Formula & Space group & System & Theory & Result \\
\hline
BeSnPAs & I212121 & - & LDA & electron effective mass m* 0.29 m₀ \\
hexagonal barium bromide & - & under uniaxial strain of +1.5% in the [1-100] direction & PBE0 & calculated VBM–CBM gap 5.6 eV \\
V2CP2 & C2/m & - & r²SCAN+D3(BJ) & formation enthalpy -0.5 eV atom⁻¹ \\
Sr2PBr & I41/amd, tetragonal & - & MS-B86bl & volume per atom 33 Å³ per atom \\
ordered GaP0.5Sb0.5 & Cm, monoclinic & in the Ga2AsSb lattice & PBEsol & minimum optical phonon frequency ω_min at the Γ point (imaginary modes negative) 50.70 1/cm \\
ordered Mg0.4Hg0.2Zn0.4Te & R3m, rhombohedral & under 0.5 GPa & HSE06 & calculated VBM–CBM gap 1.5 eV \\
L12 CoPt3 & - & -1.5% (001) biaxial strain & PET-OMat-S (machine-learned potential) & minimum optical phonon frequency ω_min at the Γ point (imaginary modes negative) 100.8 1/cm \\
TiAg2Al3 & Pm, monoclinic & - & r2SCAN & electron-phonon resistivity at 300 K 16 uOhm cm \\